Computed values

AlAs$_{5}$In$_{6}$Sb$_{2}$ (#1), neutral Cu at an interstitial site (Cu$_\text{i}$), 28-atom cell, from the pure elements
functional: r2SCAN+D3(BJ)
remark: doubtful
formation enthalpy: 1.82 eV

As$_{2}$BGa (#156), neutral B antisite on the Ga site (B$_\text{Ga}$) (site 1 of 3), 48-atom cell, from the pure elements
functional: SCAN
remark: doubtful: it includes the strain energy of another functional's geometry
formation enthalpy: 0.50 eV

CuMgPt$_{2}$Ti$_{2}$Zn$_{2}$ (#115), neutral Cu antisite on the Ti site (Cu$_\text{Ti}$), 32-atom cell, from the pure elements
functional: PET-OMat-S (machine-learned potential)
formation enthalpy: 1.05 eV

InRu$_{2}$Sn (#123), neutral Sn vacancy (V$_\text{Sn}$), 32-atom cell, from the pure elements
functional: DFT-HSE06
remark: doubtful: it includes the strain energy of another functional's geometry
formation enthalpy: 4.03 eV

Mo$_{4}$Nb$_{3}$W (#123), neutral Mo vacancy (V$_\text{Mo}$) (14-fold site), 32-atom cell, from the pure elements
functional: DFT-HSE06
remark: doubtful: it includes the strain energy of another functional's geometry
formation enthalpy: 4.25 eV

Al$_{5}$As$_{7}$Ga$_{3}$P (#6), neutral Al vacancy (V$_\text{Al}$) (site 3 of 5), 32-atom cell, from the pure elements
functional: PBEsol+D3(BJ)
remark: doubtful: it includes the strain energy of another functional's geometry
formation enthalpy: 4.10 eV

In2Ga2SnO8 (C2/m), neutral In-on-Ga antisite, 39-atom cell, from the pure elements
functional: r2SCAN+rVV10
formation enthalpy: 0.77 eV

KCrC$_{4}$H$_{4}$O$_{10}$ (#12), neutral F at an interstitial site (F$_\text{i}$), 40-atom cell, from the pure elements
functional: r2SCAN+rVV10
remark: doubtful: it includes the strain energy of another functional's geometry
formation enthalpy: -1.18 eV